Simulation summary

[r²SCAN+rVV10] C10H21NO7Zn [P-1]: formation energy from the elements = -0.52 eV/atom
[r²SCAN+rVV10] monoclinic C10H10N2O7S2Zn2 [C2/c, no. 15]: formation energy relative to the convex hull = 241 meV per atom, cohesive energy (E_coh) = 4.75 eV/atom, density = 2.15 g/cm3